{"formula": "CaHgZn2S4", "sg": "I-42m", "xc": "a fit to the RPA's screening (on r2SCAN's bands)", "inverse screening length [Å⁻¹]": 1.23}